DFT results

KCaWReO8 (I-4) was studied in r²SCAN, where its net magnetization equals 0.00 μ_B/atom.

Within r²SCAN, La6Al16Sn16Sb21 (P-3m1) is found to have a net magnetization of 0.00 μ_B/atom.

Within optB86b-vdW, BiZn(OH)Te2·3H2O (Cm) is found to have a net magnetization of 0.00 μ_B/atom.

Li3Ag2F4 (P3m1) was studied in r²SCAN, where its net magnetization equals 0.00 μ_B/atom.

ordered MgTe0.8S0.2 (I-4m2) was studied in r²SCAN+rVV10, where its net magnetization equals 0.00 μ_B/atom.

Ca4RuSi (P4/nmm) was studied in GGA-PBEsol, where its net magnetization equals 0.00 μ_B/atom.

Within r²SCAN, Sr2Bi2O5 (Pnma) is found to have a net magnetization of 0.00 μ_B/atom.

FeRh3Be16Al4 (P3m1) was studied in r²SCAN (remark: the magnetic order is undecided), where its net magnetization equals 0.00 μ_B/atom.

Within r²SCAN, Ta2AuC (P63/mmc) is found to have a net magnetization of 0.00 μ_B/atom.

Zn5Se3Cl4 (C2/m) was studied in HSE, where its net magnetization equals 0.00 μ_B/atom.

Ti6PdAs (Pm-3) was studied in r²SCAN, where its net magnetization equals 0.00 μ_B/atom.

Within r²SCAN, Ba4SrO4 (R-3m) is found to have a net magnetization of 0.00 μ_B/atom.